Computed values

- Zr3Hg (space group Pm-3n): r²SCAN bulk modulus 110 GPa
- orthorhombic Hf<sub>3</sub>Mn<sub>2</sub>Ga<sub>6</sub> (space group Pmmn): r²SCAN bulk modulus 111 GPa
- tetragonal LiSc<sub>4</sub>Pt<sub>3</sub> (space group I4/mmm): r²SCAN bulk modulus 110 GPa
- orthorhombic YBiGeO<sub>5</sub> (space group Pbca): r²SCAN bulk modulus 109 GPa